First-principles data

- clean Ir(111) surface after uptake of 15.7 S atoms/nm², 0.76 nm² cell: r2SCAN+rVV10 (remark: a rebuilt layer, which a real surface needn't reach) back-bond scission count per cell 33
- rearranged hydroxyl-terminated (OH) hexagonal La2O3(0001) slab after HCl adsorption at 0.8 molecules nm⁻², 1.20 nm² cell: r2SCAN+rVV10 back-bond scission count per cell 0.0
- clean Cu(110) surface after uptake of 2.8 I atoms/nm², 0.72 nm² cell: r2SCAN+rVV10 back-bond scission count per cell 0.0
- pristine rutile TiO2(110) after adsorption of 5.2 HBr/nm², 1.15 nm² cell: r2SCAN+rVV10 (remark: sensitive to the slab's thickness) back-bond scission count per cell 0.0
- Si(110):H (one H per top Si atom) after 9.6 nm⁻² of the H is displaced by Br, 1.25 nm² cell: r2SCAN+rVV10 (remark: a rebuilt layer, which a real surface needn't reach) back-bond scission count per cell 3
- HBr-adsorbed bixbyite In2O3(111) (1.7 HBr/nm², initially bare), 1.78 nm² cell: r2SCAN+rVV10 back-bond scission count per cell 0.0
- hydroxylated wurtzite ZnO(0001) (5.6 bridging OH/nm²) with 0.9 OH/nm² exchanged for Cl, 1.08 nm² cell: r2SCAN+rVV10 (remark: a rebuilt layer, which a real surface needn't reach; the polar slab has an unscreened field) back-bond scission count per cell 2
- HF/m-HfO2(-111) at a coverage of 5.3 HF per nm², starting from the clean surface, 1.31 nm² cell: r2SCAN+rVV10 (remark: a rebuilt layer, which a real surface needn't reach) back-bond scission count per cell 5
- clean Al(111) surface after uptake of 4.8 O atoms/nm², 0.83 nm² cell: r2SCAN+rVV10 back-bond scission count per cell 0.0
- initially bare α-quartz SiO2(0001), closed by siloxane bridges, after adsorbing 4.9 HBr per nm², 1.44 nm² cell: r2SCAN+rVV10 (remark: a rebuilt layer, which a real surface needn't reach) back-bond scission count per cell 14
- AlN(0001) surface precovered with 3/4 ML NH2 and 1/4 ML NH3 atop Al, with 8.0 HF per nm² then adsorbed, 1.00 nm² cell: r2SCAN+rVV10 (remark: the polar slab has an unscreened field) back-bond scission count per cell 0.0
- initially clean Ge(100)-p(2×2) with buckled dimers after adsorption of 7.8 H atoms per nm², 1.28 nm² cell: r2SCAN+rVV10 (remark: a rebuilt layer, which a real surface needn't reach) back-bond scission count per cell 1
- clean Ru(0001) surface after uptake of 1.3 F atoms/nm², 0.76 nm² cell: r2SCAN+rVV10 back-bond scission count per cell 0.0
- initially bare Ni(111), after adsorbing 28.9 H per nm², 0.62 nm² cell: r2SCAN+rVV10 back-bond scission count per cell 0.0
- hydroxylated rutile SnO2(110), with 4.7 terminal OH and 4.7 bridging OH per nm², after adsorbing 3.1 HCl per nm², 1.29 nm² cell: r2SCAN+rVV10 (remark: sensitive to the slab's thickness) back-bond scission count per cell 0.0
- InGaZnO4 (amorphous, initially bare) after 2-for-1 substitution of F for O at 0.9 O sites per square nanometer, 1.16 nm² cell: r2SCAN+rVV10 (remark: one patch of a glass that a learned potential made) back-bond scission count per cell 0.0